Simulation summary

Compound	System	Theory	Remark	Shortest bond length Ta-Ta [Å]	Longest bond length Ta-Ta [Å]	Bond length Ta-Cl (to the adsorbate) [Å]	Bond length Ta-Ta (to the adsorbate) [Å]
Ta(110) (clean surface)	surface Ta atom (bonded to 10 Ta, and to Cl and Ta of the adsorbate; 0.1 Å above the adsorbate-free surface's top heavy atom; one of 2 alike) beside reacted TaCl5 (split into Cl3Ta (on Ta) and 2 × Cl (on Ta)), adsorption density 0.81 nm⁻²	r2SCAN+rVV10	other products may be lower	2.77	3.42	2.59	3.00